With RPBE//rev-vdW-DF2, we obtain for AlH(CH3)2 adsorbed on Al-terminated RuAl(100) carrying 2.5 preadsorbed C2H5C5H4 per nm² (1.61 nm² surface supercell) (remark: the same calculation in rev-vdW-DF2 missed its lab check on clean surfaces; the layer rearranges into a higher form than its reference, and a lower one may exist; the search may have missed a lower arrangement of the layer) an Ead (negative = bound) of 0.20 eV.
With r²SCAN+rVV10//rev-vdW-DF2, we obtain for Al(CH3)3 adsorbed on Mo(321) with an I precoverage of 5.4 nm⁻² (1.11 nm² surface supercell) (remark: the same calculation in rev-vdW-DF2 missed its lab check on clean surfaces; the layer rearranges into a higher form than its reference, and a lower one may exist; an adsorbed state may be short-lived) an Ead (negative = bound) of -0.97 eV and a coverage-induced change in adsorption energy from the clean surface (positive if weaker) of 1.87 eV.
Calculations on RhCl(CO)2/RhSi(011) (MnP-type, b < a < c setting, Si-terminated) with 7.6 I/nm² preadsorbed (1.58 nm² surface supercell) with r²SCAN+rVV10//rev-vdW-DF2 (remark: the same calculation in rev-vdW-DF2 missed its lab check on clean surfaces) yield an Ead (negative = bound) of -1.42 eV.
Calculations on HCOOH precursor or reactant on a fluorinated monoclinic ZrO2(-111) surface with 18.0 fluorine atoms per nm² (molecular adsorbate, areal density 0.75 nm⁻²) with HSE06-D3//r²SCAN+rVV10 (remark: not checked against measurements; the surface is metastable, as it has a lower form; a bond of the surface opens) yield an energy of adsorption, negative when adsorption is favorable of -1.23 eV.
With RPBE//rev-vdW-DF2, we obtain for atomic iodine adsorbed on the Si-terminated (111) surface of NiSi2 with 8.7 preadsorbed chlorine atoms per nm² (1.15 nm² surface supercell) (remark: the same calculation in rev-vdW-DF2 missed its lab check on clean surfaces; the surface itself rearranges; the layer rearranges into a higher form than its reference, and a lower one may exist) an Ead (negative = bound) of -0.11 eV and a coverage-induced change in adsorption energy from the clean surface (positive if weaker) of 1.96 eV.
Calculations on NH3 adsorbed on the Al-terminated NiAl(100) surface with r²SCAN+rVV10//rev-vdW-DF2 (remark: the same calculation in rev-vdW-DF2 missed its lab check) yield an Ead (negative = bound) of -1.43 eV.
With ωB97M-V//r²SCAN+rVV10, we obtain for NH2 adsorbed on chlorinated α-Al2O3(0001) bearing 5.1 terminal Cl and 5.1 bridging OH per nm² (molecular adsorbate, areal density 0.73 nm⁻²) (remark: not checked against measurements; at best metastable, as a reacted form is lower in r2SCAN+rVV10) an energy of adsorption, negative when adsorption is favorable of -1.08 eV.
Calculations on N2H4 adsorbed on Ir(211) precovered with 1.6 (EtCp) per nm² (1.82 nm² cell) with r²SCAN+rVV10//rev-vdW-DF2 (remark: the same calculation in rev-vdW-DF2 missed its lab check on clean surfaces) yield an Ead (negative = bound) of -1.88 eV.